Simulation summary

When tetragonal AlTaO4 [P-4m2, No. 115] (under 4 GPa) is calculated with GW (G0W0@PBE), the theoretical minimum direct band gap is 4.663 eV.
We ran PBEsol on a freestanding sheet of VTe2 (lattice fixed to that of CrTe2) and found that its WF is 4.65 eV.
We ran r²SCAN on C14 TiMn2 (ε_biax = -2.25% in the (0001) plane, all other strains zero) and found that its density of states within about 0.4 eV of the Fermi energy is 1.158 states/eV per atom, its E_strained − E_unstrained is 22.63 meV per atom and its average in-plane stress (σxx + σyy)/2 (tensile > 0) is -13.37 GPa.
When cubic CuGeAs [F-43m, No. 216] is calculated with PBE, the E_f is 0.09 eV atom⁻¹.
We ran PET-OMat-S (machine-learned potential) on rhombohedral MgCdS2 [R3m, No. 160] (ε_biax = +2% in the (0001) plane, all other strains zero) and found that its lowest zone-center optical phonon frequency (negative if imaginary) is 64.96 1/cm.
When monoclinic Ba2LaNbO6 [C2/m, No. 12] (ε_biax = +1.5% in the (010) plane, all other strains zero) is calculated with PBEsol, the average electron effective mass is 0.79 m₀.
We ran r²SCAN on monoclinic AgPSe2 [C2/m, No. 12] and found that its E_f is -0.05 eV atom⁻¹.
We ran HSE06@PBE on wurtzite MgO (+0.8% axial strain in the [0001] direction) and found that its theoretical minimum direct band gap is 5.088 eV. Experimentally, unstrained MgO (Fm-3m) has a band gap of 7.67 eV (ground-state structure, not zinc-blende).
When tetragonal Cd2GaNbO6 [P4/mmm, No. 123] (lattice fixed to that of Pb2GaNbO6) is calculated with PBE (remark: doubtful), the density of states within about 0.2 eV of the Fermi energy is 0.033 states/eV per atom.
We ran PBEsol on KLiTe [P4/nmm] (-1% biaxial strain in the (001) plane) and found that its lowest zone-center optical phonon frequency (negative if imaginary) is 67.19 1/cm.
When B20 CoSi (+0.5% (111) biaxial strain) is calculated with PET-MAD-S 1.6 (machine-learned potential), the lowest zone-center optical phonon frequency (negative if imaginary) is 183.7 1/cm.
We ran PBE+D3(BJ) on monoclinic Al2B3N5 [C2, No. 5] (ε_biax = +3% in the (001) plane, all other strains zero) and found that its theoretical minimum direct band gap is 3.861 eV.
We ran SevenNet-l3i5 (machine-learned potential) on rhombohedral Cr6PGe5 [R32, No. 155] (remark: doubtful: it relaxed to a cell whose proportions differ from the given one's by over 8%) and found that its Hill-averaged shear modulus GH is 51.91 GPa, its Hill Young's modulus EH is 125.5 GPa, its C11 is 105.2 GPa, its C12 is 33.07 GPa, its C13 is 56.83 GPa and its C33 is 177.8 GPa.
When monoclinic MgCuO2 [Pm, No. 6] is calculated with PBE, the volume per atom is 12.4 Å^3/atom.
When orthorhombic Ba2SnTiO6 [Amm2, No. 38] is calculated with HSE06+D3(BJ)-ATM, the theoretical minimum direct band gap is 4.311 eV.
When Sc4InN5 [Immm] (-0.75% biaxial strain in the (100) plane) is calculated with PET-OMat-S+D3(BJ) (machine-learned potential), the volume per atom is 11.4 Å^3/atom.